B1-phase GaN with In occupying 33.3% of cation sites (zero external stress, random alloy modelled by one Ga32In16N48 SQS) was studied in r2SCAN+rVV10, where its average effective coordination number of Ga equals 4.8, its mean bond length at Ga sites equals 2.071 Å, its average effective coordination number of In equals 5.8, its mean bond length at In sites equals 2.276 Å, its average effective coordination number of N equals 4.9 and its mean bond length at N sites equals 2.126 Å.
Within r2SCAN+rVV10, rock salt Ga0.75Sc0.25N with Lu on 2.08% of the cation sites (stress-free, one quasi-random Ga35Sc12LuN48 cell) is found to have an average effective coordination number of Ga of 5.9, a mean bond length at Ga sites of 2.128 Å, an average effective coordination number of Sc of 5.9, a mean bond length at Sc sites of 2.194 Å, an average effective coordination number of Lu of 6.0 and a mean bond length at Lu sites of 2.234 Å.
Within r2SCAN+rVV10, Hf0.5Zr0.5O2 in the tetragonal P42/nmc structure with Ga replacing 18.8% of the cations, charge-balanced by vacancies on 4.69% of the O sites (zero external stress, random alloy modelled by one Hf13Zr13Ga6O61 SQS) (remark: the tetragonal cell is distorted, and is tetragonal only on average) is found to have an average effective coordination number of Ga of 4.5, a mean bond length at Ga sites of 1.912 Å, an average effective coordination number of Hf of 6.7, a mean bond length at Hf sites of 2.132 Å, an average effective coordination number of Zr of 6.3 and a mean bond length at Zr sites of 2.132 Å.
Within r2SCAN+rVV10, wurtzite GaN with Ca on 16.7% of the cation sites and Si on 16.7% of the cation sites ((0001) film at -2% biaxial strain, one quasi-random Ga32Ca8Si8N48 cell) is found to have an average effective coordination number of Ga of 3.8, a mean bond length at Ga sites of 1.930 Å, an average effective coordination number of Ca of 4.0, a mean bond length at Ca sites of 2.238 Å, an average effective coordination number of Si of 3.8 and a mean bond length at Si sites of 1.762 Å.
B-substituted GaN in the layered hexagonal phase, kept flat, with B at 8.33% cation-site occupancy (ε_xx = ε_yy = +2% referred to the wurtzite phase's (0001) plane, one SQS realization, Ga44B4N48) was studied in r2SCAN+rVV10, where its average effective coordination number of Ga equals 3.3, its mean bond length at Ga sites equals 1.899 Å, its average effective coordination number of B equals 3.0, its mean bond length at B sites equals 1.503 Å, its average effective coordination number of N equals 2.8 and its mean bond length at N sites equals 1.798 Å.
gallium-doped Hf0.5Zr0.5O2, antipolar orthorhombic phase (Pbca), 6.25% of cation sites doped, 1.56% of oxygen sites vacant as compensation (in-plane cell vectors of the polar phase's (111) plane scaled by -1% biaxial strain, own orientation of lowest energy, one special quasi-random Hf15Zr15Ga2O63 cell) was studied in r2SCAN+rVV10, where its average effective coordination number of Ga equals 5.4, its mean bond length at Ga sites equals 2.006 Å, its average effective coordination number of Hf equals 6.8, its mean bond length at Hf sites equals 2.126 Å, its average effective coordination number of Zr equals 6.7 and its mean bond length at Zr sites equals 2.135 Å.
O-substituted wurtzite Ga0.75Sc0.25N (anion-site fraction 12.5%) with compensating cation vacancies (cation-site fraction 4.17%) (zero external stress, random alloy modelled by one Ga34Sc12N42O6 SQS) was studied in r2SCAN+rVV10, where its average effective coordination number of Ga equals 4.0, its mean bond length at Ga sites equals 1.943 Å, its average effective coordination number of Sc equals 4.1, its mean bond length at Sc sites equals 2.076 Å, its average effective coordination number of N equals 3.8 and its mean bond length at N sites equals 1.971 Å.
zinc-blende-type Ga0.75Sc0.25N alloyed with Y at a cation fraction of 4.17% (zero external stress, random alloy modelled by one Ga34Sc12Y2N48 SQS) was studied in r2SCAN+rVV10, where its average effective coordination number of Ga equals 4.0, its mean bond length at Ga sites equals 1.963 Å, its average effective coordination number of Sc equals 4.0, its mean bond length at Sc sites equals 2.072 Å, its average effective coordination number of Y equals 4.0 and its mean bond length at Y sites equals 2.200 Å.
layered hexagonal (held flat) GaN with Y on 33.3% of the cation sites (clamped to the wurtzite phase's (0001) plane at +2% biaxial strain, one quasi-random Ga32Y16N48 cell) was studied in r2SCAN+rVV10, where its average effective coordination number of Ga equals 3.4, its mean bond length at Ga sites equals 1.936 Å, its average effective coordination number of Y equals 4.4, its mean bond length at Y sites equals 2.235 Å, its average effective coordination number of N equals 3.1 and its mean bond length at N sites equals 1.990 Å.
Within r2SCAN+rVV10, zinc-blende-type Al0.83Sc0.17N alloyed with Ga at a cation fraction of 50% (zero external stress, random alloy modelled by one Ga24Al16Sc8N48 SQS) is found to have an average effective coordination number of Ga of 4.0, a mean bond length at Ga sites of 1.954 Å, an average effective coordination number of Sc of 4.0, a mean bond length at Sc sites of 2.063 Å, an average effective coordination number of Al of 4.0 and a mean bond length at Al sites of 1.900 Å.
Within r2SCAN+rVV10, zinc blende GaN with Zn on 12.5% of the cation sites and Hf on 12.5% of the cation sites (stress-free, one quasi-random Ga36Zn6Hf6N48 cell) is found to have an average effective coordination number of Ga of 4.0, a mean bond length at Ga sites of 1.951 Å, an average effective coordination number of Hf of 4.0, a mean bond length at Hf sites of 2.037 Å, an average effective coordination number of Zn of 4.0 and a mean bond length at Zn sites of 2.029 Å.
Within r2SCAN+rVV10, zinc-blende-type Ga0.75Sc0.25N alloyed with B at a cation fraction of 8.33% (zero external stress, random alloy modelled by one Ga32Sc12B4N48 SQS) is found to have an average effective coordination number of Ga of 4.0, a mean bond length at Ga sites of 1.954 Å, an average effective coordination number of Sc of 4.0, a mean bond length at Sc sites of 2.070 Å, an average effective coordination number of B of 3.2 and a mean bond length at B sites of 1.540 Å.
Within r2SCAN+rVV10, Lu-substituted GaN in the layered hexagonal phase, kept flat, with Lu at 8.33% cation-site occupancy (ε_xx = ε_yy = -2% referred to the wurtzite phase's (0001) plane, one SQS realization, Ga44Lu4N48) is found to have an average effective coordination number of Ga of 3.1, a mean bond length at Ga sites of 1.841 Å, an average effective coordination number of Lu of 4.4, a mean bond length at Lu sites of 2.153 Å, an average effective coordination number of N of 3.0 and a mean bond length at N sites of 1.849 Å.
Within r2SCAN+rVV10, monoclinic (P21/c) ZrO2 with Ga on 6.25% of the cation sites, Sc on 6.25% of the cation sites and compensating vacancies on 3.12% of the O sites (stress-free, one quasi-random Zr28Ga2Sc2O62 cell) is found to have an average effective coordination number of Ga of 5.3, a mean bond length at Ga sites of 1.980 Å, an average effective coordination number of Zr of 6.5, a mean bond length at Zr sites of 2.132 Å, an average effective coordination number of Sc of 6.7 and a mean bond length at Sc sites of 2.156 Å.
wurtzite GaN with Gd on 33.3% of the cation sites ((0001) film at -2% biaxial strain, one quasi-random Ga32Gd16N48 cell) was studied in r2SCAN+rVV10, where its average effective coordination number of Ga equals 4.0, its mean bond length at Ga sites equals 1.962 Å, its average effective coordination number of Gd equals 4.0, its mean bond length at Gd sites equals 2.250 Å, its average effective coordination number of N equals 3.5 and its mean bond length at N sites equals 2.008 Å.
Within r2SCAN+rVV10, B1-phase GaN with Gd occupying 4.17% of cation sites (zero external stress, random alloy modelled by one Ga46Gd2N48 SQS) is found to have an average effective coordination number of Ga of 5.9, a mean bond length at Ga sites of 2.113 Å, an average effective coordination number of Gd of 6.0, a mean bond length at Gd sites of 2.299 Å, an average effective coordination number of N of 5.9 and a mean bond length at N sites of 2.118 Å.